Formula  System  Method  Remark  Relative energy with respect to the polar structure [meV per 5-atom cell]
an α-In2Se3-type monolayer of In2Se3  at +1% biaxial strain, in a form with sixfold metals and the middle anion centred (AbCaB), on the polar form's lattice  r2SCAN meta-GGA  not checked against measurements  193.68
an α-In2Se3-type monolayer of Ga2S3  at -1% biaxial strain, in a form that is polar, but stacked as AbBaC, on the polar form's lattice  r2SCAN meta-GGA  not checked against measurements  6.19
an α-In2Se3-type monolayer of Ga2Se3  in a form that is polar, but stacked as AbBaC, on its own relaxed lattice  DFT (PBEsol)  not checked against measurements  11.10
α-In2Se3-type In2S3 monolayer  at -4% biaxial strain, in a form with sixfold metals and the middle anion moved towards a lower metal, on the polar form's lattice  r2SCAN meta-GGA  not checked against measurements  -97.13